DFT results

Task: estimate the DFT (LDA) result for TiO2:Si (rutile, 1 Si_Ti in 8 f.u.) ((101) epi layer, fully strained to SnO2, sp. gr. P1, ideal rutile a, b, c axes, single domain at 0 K, fixed-strain boundary conditions) (remark: the same calculation in r2SCAN+rVV10 missed its lab check; the cell is polar, so this may be a frozen ferroelectric's response; r2SCAN+rVV10 missed a lab check of how strain shifts anatase's soft mode; undoped rutile TiO2 comes out much too soft).
Answer: through-thickness polarization induced by a 1 MV/cm field (polarity with the stronger response) 4.86 μC/cm2 and stored energy density at an out-of-plane field of 1 MV/cm in the softer direction 2.41 J/cm³

Q: What does optB88-vdW//rev-vdW-DF2 give for CH3CH2NHCH3* on Ir(111) (remark: the same calculation in rev-vdW-DF2 missed its lab check on binding energies)?
A: The free energy of adsorption with harmonic vibrational contributions at 200 °C and 10 Pa is -0.23 eV, the free energy of adsorption with harmonic vibrational contributions at 300 °C and 10 Pa is 0.04 eV and the free energy of adsorption with harmonic vibrational contributions at 400 °C and 10 Pa is 0.31 eV.